Computed values

HfPd2Si2 (I4/mmm), (100) surface, 7.8 Å thick
functional: sX-LDA
WF: 4.82 eV

TaSn2 (I4/mcm), (101) surface, 6.5 Å thick
functional: r2SCAN+SOC
remark: doubtful: the cells may differ in a second way, such as a distortion that only some of them made, so their differences needn't come from the stated change
WF: 4.25 eV